Σ7 (321)[-111] symmetric tilt grain boundary in CsCl-type RhAl | PBEsol (remark: not checked against measurements) | work of separation: 3.40 J/m²
Σ3 (33-1)/(1 1 13) asymmetric tilt boundary with a [1-10] tilt axis in diamond-structured Si | HSE06 (remark: not checked against measurements; may not be converged) | work of separation: 2.69 J/m²
the Σ9 (771)/(-5-57)[1-10] asymmetric tilt grain boundary in fcc Rh | RPBE (remark: not checked against measurements) | work of separation: 2.98 J/m²
Σ37 (610)[001] symmetric tilt grain boundary in diamond-cubic Ge | r2SCAN (remark: not checked against measurements; may depend on the cell's size) | work of separation: 1.76 J/m²
the (331) twin boundary in C54 TiSi2, with a the shortest axis and c the longest | RPBE (remark: not checked against measurements) | work of separation: 2.59 J/m²
Σ5 (001) twist grain boundary in bcc Mo | r2SCAN (remark: not checked against measurements) | work of separation: 4.71 J/m²
the Σ9 (111)/(-1-15)[1-10] asymmetric tilt grain boundary in fcc Cu | r2SCAN (remark: not checked against measurements; a lower structure may exist; may depend on the cell's size) | work of separation: 2.71 J/m²
(42-63) twin boundary of MoP in its WC-type structure | r2SCAN (remark: not checked against measurements) | work of separation: 2.89 J/m²
the Σ21 (4-21)[11-2] symmetric tilt grain boundary in diamond-cubic C | PBEsol (remark: not checked against measurements) | work of separation: 6.18 J/m²
Σ67 (337)[1-10] symmetric tilt grain boundary in rock-salt ZrN | RPBE (remark: not checked against measurements; a lower structure may exist; may depend on the cell's size) | work of separation: 2.02 J/m²
Σ3 (55-1)/(117)[1-10] asymmetric tilt grain boundary in fluorite CoSi2 | r2SCAN (remark: not checked against measurements; may include another fault beside the boundary; a lower structure may exist; may depend on the cell's size) | work of separation: 3.28 J/m²
O at 3.3 atoms per nm² sandwiched by CsCl-type RuSi(110) on either side, bottom-to-top order, close-packed directions parallel | r2SCAN (remark: this method missed its lab check; an idealized interface; the parted faces rebuild; a lower structure may exist) | work of separation (at the weakest cut): 3.38 J/m²
Σ21 (4-21)[11-2] symmetric tilt grain boundary in L12 Al3Sc | RPBE (remark: not checked against measurements) | work of separation: 1.84 J/m²
the Σ3 (55-4)/(-1-18)[1-10] asymmetric tilt grain boundary in bcc Ta | RPBE (remark: not checked against measurements) | work of separation: 4.39 J/m²
bcc Mo(110)/fcc Cu(111) interface with 15.5 O atoms/nm², from bottom to top, interface supercell of 11:14 surface cells, strain no more than 1.7%, close-packed rows 4° off those of the crystal before | r2SCAN (remark: this method missed its lab check; an idealized interface; the parted faces rebuild) | work of separation (at the weakest cut): 1.35 J/m²
the (10-12)[1-210] symmetric tilt grain boundary in AlB2-type TiB2 | PBEsol (remark: not checked against measurements) | work of separation: 4.75 J/m²
junction of two fcc Al(111) electrodes with 8 O atoms per nm² between them, bottom-to-top order, close-packed directions parallel, both leads aligned | r2SCAN (remark: this method missed its lab check; an idealized interface) | work of separation (at the weakest cut): 0.87 J/m²
Σ21 (4-21)[11-2] symmetric tilt grain boundary in rock-salt MgO | PBEsol (remark: not checked against measurements) | work of separation: 2.11 J/m²
the (411) twin boundary in rutile SnO2 | r2SCAN (remark: not checked against measurements; a lower structure may exist; the cut leaves faces that lie above the crystal's plain ones) | work of separation: 1.88 J/m²
(21-32)-twin boundary in A3-structured Ti | PBEsol (remark: not checked against measurements; may depend on the cell's size) | work of separation: 3.80 J/m²
the Σ19 (32-50) twin boundary in WC-type TaN | r2SCAN (remark: not checked against measurements; a lower structure may exist) | work of separation: 4.32 J/m²
bcc W(001)/Cl/bcc W(001) junction with 8.3 Cl atoms per nm², bottom-to-top order, close-packed directions parallel | RPBE (remark: the same calculation in r2SCAN missed its lab check; an idealized interface; the parted faces rebuild) | work of separation (at the weakest cut): 0.72 J/m²
the (20-21)[1-210] symmetric tilt grain boundary in hcp Ru | PBEsol (remark: not checked against measurements) | work of separation: 5.85 J/m²
(012)-oriented twin boundary within monoclinic ZrO2 | PBEsol (remark: not checked against measurements; a lower structure may exist; may depend on the cell's size) | work of separation: 1.78 J/m²
Σ3 (22-1)/(001)[1-10] asymmetric tilt grain boundary in fluorite NiSi2 | r2SCAN (remark: not checked against measurements) | work of separation: 2.44 J/m²
the (301) twin boundary in MnP-type NiSi | RPBE (remark: not checked against measurements) | work of separation: 3.24 J/m²
[-111] symmetric tilt GB Σ13(431) of bcc-Fe | PBEsol (remark: not checked against measurements; the boundary has opposed moments; the cleaved cell has opposed moments) | work of separation: 4.73 J/m²
Σ61 (650)[001] symmetric tilt grain boundary in fcc Ir | r2SCAN (remark: not checked against measurements; the work of separation may be too high; may not be converged) | work of separation: 5.06 J/m²
(112)-oriented twin boundary within monoclinic HfO2 | r2SCAN (remark: not checked against measurements; a lower structure may exist) | work of separation: 2.23 J/m²
Σ43 (335)[1-10] symmetric tilt grain boundary in fcc Au | r2SCAN (remark: not checked against measurements; a lower structure may exist; the work of separation may be too high; may not be converged) | work of separation: 1.62 J/m²
bcc Mo(110) / 3.5 O atoms per nm² / bcc W(110) junction, bottom → top, ε_max = 0.3%, close-packed rows ∥ | PBEsol (remark: the same calculation in r2SCAN missed its lab check; an idealized interface) | work of separation (at the weakest cut): 4.89 J/m²
Σ19 (331)[1-10] symmetric tilt grain boundary in rock-salt TiN | PBEsol (remark: not checked against measurements) | work of separation: 3.06 J/m²